Simulation summary

Within AM05, Al6CoNi2 [P-31m] (remark: doubtful: it includes the strain energy of another functional's geometry) is found to have an energy of mixing from Al2Ni and Al2Co in the P-3m1 structure of 8.878 meV/atom.